With r2SCAN meta-GGA, we obtain for an unsaturated bond on a Ga atom bonded to three As atoms, close to the interface of Al2O3 on In0.5Ga0.5As(110) (1.2 Å into the In0.5Ga0.5As from interface 1, the upper (110) face of In0.5Ga0.5As against Al2O3, total charge 0, reaction: Ga• + H2 → Ga-H + H) (remark: one path at one site in one model; the released atom ends up bonded, not free; not checked against measurements) an energy of the initial state with respect to the neutral dangling bond plus free H2 of 0.20 eV and an apparent activation energy relative to the separated neutral dangling bond and gas-phase H2 of 0.79 eV.